Calculated properties

r2SCAN meta-GGA gives CuO [P42/mmc] (+2.25% biaxial strain in the (110) plane) a strain along the (110) plane normal of -4.183 %.

r2SCAN meta-GGA gives BaLa2O2 [I4/mmm, tetragonal] ((110)-plane biaxial strain: +3%) a strain along the (110) plane normal of -0.942 %.

DFT (PBEsol) gives FeIr3Ga2 [P4/mmm, tetragonal] ((110)-plane biaxial strain: +2%) a strain along the (110) plane normal of -1.866 %.

r2SCAN meta-GGA predicts that Ruddlesden–Popper Sr3Ti2O7 [I4/mmm] (-4.5% biaxial strain in the (110) plane) has a strain along the (110) plane normal of 3.041 %.

r2SCAN meta-GGA gives VTl2F4 [I4/mmm, tetragonal] ((110)-plane biaxial strain: -2%) a strain along the (110) plane normal of 2.272 %.

r2SCAN meta-GGA predicts that Sc5In4Ge [P4/mmm] (+1.5% biaxial strain in the (110) plane) has a strain along the (110) plane normal of -1.287 %.

r2SCAN meta-GGA predicts that tetragonal SRO327 ((110)-plane biaxial strain: +2%) has a strain along the (110) plane normal of -1.614 %.

r2SCAN meta-GGA gives chalcopyrite CuAlS2 [I-42d] (-2% biaxial strain in the (110) plane) a strain along the (110) plane normal of 1.669 %.